DFT results

GaN, (Fe_Ga–Ge_Ga) defect complex, charge 0, spin 2, about C1 symmetry, nucleus: Ga with 4 N at 1.92 to 1.96 Å, 3.15 Å from the atom with the most spin, the higher in isotropic coupling's size of 2 such | hybrid DFT (HSE06) | ⁶⁹Ga nuclear quadrupole coupling eQV_zz/h -8.36 MHz | quadrupolar asymmetry parameter ηQ 0.10 | integrated spin magnetization in the atom's Voronoi volume 0.007 electrons | PAW-sphere s spin population of the atom 0.002 electrons | p-orbital spin population in the atom's PAW sphere 0.003 electrons | d-projected spin magnetization within the atom's PAW sphere 0.002 electrons